Calculated properties

Q: What does GGA-PBEsol give for a (110)-oriented slab of PdAl (about 10 Å thick, with Ga for the outermost Al)?
A: The average nearest-neighbor distance is 2.526 Å, the out-of-plane distance between the outermost atoms is 9.734 Å and the minimum distance d_min from a substitution site to any atom in the rest of the slab is 2.568 Å.

Q: What does HSE give for the NaBeSb(11-20) surface (space group P63/mmc, hexagonal) (8.3 Å film)?
A: The average nearest-neighbor distance is 2.553 Å, the slab thickness between the outermost nuclei is 6.667 Å and the shortest interatomic contact is 2.256 Å.

Task: estimate the GGA-PBEsol result for the Fe5Ni7(100) surface (space group C2/m, monoclinic) (10.5 Å film).
Answer: average nearest-neighbor distance 2.428 Å, slab thickness between the outermost nuclei 8.736 Å and shortest interatomic contact 2.415 Å

Task: estimate the r²SCAN result for the (100) surface of VCr8 (space group I4/mmm) (4.2 Å film) (remark: doubtful: the cells may be in different spin or electronic states, so their differences needn't come from the stated change).
Answer: average nearest-neighbor distance 2.588 Å, slab thickness between the outermost nuclei 3.335 Å and shortest interatomic contact 2.573 Å